DFT results

## akimotoite (magnesium metasilicate), point defect Ca_{Mg}, 1 out of 8
HSE06 results
computed largest gap near EF: 7.900 eV
computed E_LUMO − E_HOMO: 7.900 eV
measured: undoped MgSiO3 (enstatite, Pbca): band gap 8.8 eV (300 K, normal-incidence specular reflectance)

## TaRu6Al5 [Cmmm], neutral Ru vacancy (next to 6 Al, 6 Ru and 2 Ta), 36-atom cell
PBEsol results
D(E) averaged from about 0.4 eV below to about 0.4 eV above EF: 0.625 states/eV per atom

## Ga3Al2As2Sb3 [I-4m2]
MACE-MPA-0 (machine-learned potential) results
lowest zone-centre optic mode frequency (negative when imaginary): 47.93 cm-1

## monoclinic CoCu7 [No. 11]
MACE-MPA-0 (machine-learned potential) results
mean atomic volume: 11.9 Å³ per atom